First-principles data

formula  space group  case  theory  remark  result
PdHf  P4/nmm  -  PBEsol  -  volume per atom 17.7 Å³ per atom
MnNiY  Pmma  -  r²SCAN  -  volume per atom 17.4 Å³ per atom
Ga7As6Sb  R3m  +3% biaxial strain in the (0001) plane, other dimensions held  BEEF-vdW  -  E$_{strained}$ − E$_{unstrained}$ 17.08 meV per atom; average of the two in-plane principal stresses (tension taken as positive) 3.509 GPa
SrAg4Zn  P-6m2  +1% biaxial strain in the (0001) plane  HSE06  doubtful  density of electronic states g(E) within roughly 0.2 eV on either side of the Fermi level 0.390 states/eV per atom
Cs2TlCl3  Immm  -  mTASK  -  theoretical minimum direct band gap 6.629 eV
Mo$_{2}$Y$_{5}$O$_{12}$  C2/m  -  r²SCAN  -  distance from molybdenum to the closest atom in its first coordination shell 1.917 Å; longest Mo–X distance (X = first-shell neighbor) 2.119 Å
Ni4CuSe8  F-43m  -  r²SCAN  -  density of electronic states g(E) within roughly 0.4 eV on either side of the Fermi level 0.559 states/eV per atom
Ga$_{5}$AlCu$_{2}$Ni$_{2}$Ir$_{2}$  I4mm  -  SCAN+rVV10  -  density of electronic states g(E) within roughly 0.4 eV on either side of the Fermi level 0.272 states/eV per atom
NdPt2SiGe  I4mm  +2.4% shear strain between [001] and [100]  MS0  -  density of electronic states g(E) within roughly 0.2 eV on either side of the Fermi level 0.763 states/eV per atom; spin polarization near the Fermi level 0.90 %; largest local spin magnetic moment μ$_{spin}$ 2.654 μB
ScO$_{2}$ (scandium dioxide)  C2/m  (001) in-plane biaxial strain of +2.4%  HSE12  -  theoretical energy band gap 5.75 eV
C26H10N4  P-1  at 2 GPa  PET-OMat-S+D3(BJ) (machine-learned potential)  -  lowest optical phonon frequency at Γ (imaginary shown as negative) 63.00 cm⁻¹
ordered RuAs$_{1.5}$P$_{0.5}$  Pm  +2.4% (001) biaxial strain, out-of-plane dimension fixed  r²SCAN  -  E$_{strained}$ − E$_{unstrained}$ 22.90 meV per atom; average of the two in-plane principal stresses (tension taken as positive) 9.038 GPa
Cs$_{2}$PoI$_{6}$  Fm$\bar{3}$m  (110) in-plane biaxial strain of +4.5%  HSE06  -  theoretical energy band gap 2.32 eV
MoCr$_{3}$Nb$_{2}$  R$\bar{3}$m  -  HSE06  -  volume per atom 14.4 Å³ per atom
Al$_{6}$CuAgIr$_{2}$  P3m1  -  MACE-MPA-0 (machine-learned potential)  -  formation energy from the elements -0.46 eV/atom
Sb2TeO6  Ccce  -  Hartree-Fock  -  median energy of optical excitations 14.52 eV